AlCo$_2$Ge (space group No. 123)
functional: SevenNet-0 (machine-learned potential)
lowest zone-centre optic mode frequency (negative when imaginary): 100.4 cm-1